| formula | symmetry | theory | calculated excess of a free layer's least direct gap over its band gap [eV] | depth of a free layer's highest filled level below the vacuum's [eV] | step in the vacuum level across a free layer [eV] | calculated excess of a free layer's band gap over the crystal's [eV] | net moment of a free layer [μB per nm²] |
|---|---|---|---|---|---|---|---|
| AlGeTe3 | R-3 | r2SCAN+D4 | 0.10 | 5.53 | 0.00 | 0.20 | 0 |
| ThNI | P4/nmm | r2SCAN+rVV10 | 0.09 | 6.18 | 0.00 | 0.07 | 0 |
| tetragonal BiOI | P4/nmm | r2SCAN+rVV10 | 0.42 | 6.59 | 0.00 | 0.02 | 0 |
| AlGeTe | R-3m | r2SCAN+rVV10 | 0.00 | 5.02 | 0.00 | 0.57 | 0 |
| IrSCl | Pmmn | r2SCAN+rVV10 | 0.03 | 5.97 | 0.00 | 0.17 | 0 |